| compound | symmetry | system | functional | remark | result | measured |
|---|---|---|---|---|---|---|
| orthorhombic Tl4RhRu3O14 | Pmna | - | r2SCAN | - | V/N 12.1 Å3/atom | - |
| β-eucryptite (LiAlSiO4) | P6_422 | - | r2SCAN | - | mass density 2.34 g/cm^3; energy relative to competing phases 37 meV per atom; energy of cohesion 6.02 eV atom⁻¹ | LiAlSiO4 (eucryptite, R-3): density = 2.66 g/cm³ |
| Na3Mg4CdOF11 | Pm | (10-1) surface | r2SCAN+rVV10 | - | E_surf 0.85 J/m2 | - |
| triclinic Y3AuO6 | P-1 | neutral point defect V(O) | r2SCAN | - | vacancy-induced change in total magnetic moment 0.00 Bohr magnetons | - |
| monoclinic Na4P2Se6 | C2/m | - | HSE06 | - | calculated band-gap energy 2.75 eV | - |
| HfFe2Co3 | P-3m1 | - | r2SCAN | - | rigidity modulus 93 GPa; Young's modulus 238 GPa | - |
| TaW4GeB2 | I4/mcm | - | r2SCAN | - | V/N 13.1 Å3/atom | - |
| MgHfSi2O7 | Imma | - | r2SCAN | - | mass density 6.20 g/cm^3; energy relative to competing phases 127 meV per atom; energy of cohesion 6.54 eV atom⁻¹ | - |
| tetragonal MgMnSi | P4/nmm | (001) facet | r2SCAN | on (001), N next to Mg, H to Si | r2SCAN activation energy for NH3 dissociation from the gas phase 0.12 eV; activation barrier E_a for NH3(ads) dissociation calculated with the r2SCAN functional 1.13 eV; r²SCAN transition state energy for dissociative chemisorption of NH3 0.12 eV; E_FS(NH3 dissociation, adjacent fragments, r²SCAN) -0.15 eV | - |
| monoclinic TaTeCl3 | P2/c | - | r2SCAN | - | V/N 28.7 Å3/atom | - |
| orthorhombic Sc6HfZr2 | Amm2 | - | PBEsol | - | incompressibility 71 GPa | - |
| monoclinic LiMg4CoF12 | P2_1 | - | HSE06 | - | calculated band-gap energy 4.38 eV | - |